Calculated properties

crystal & symmetry & functional & density of electronic states g(E) within roughly 0.4 eV on either side of the Fermi level [states/eV per atom] \\
\hline
NbTi$_5$C$_6$ & P2/m & r²SCAN-L & 0.221 \\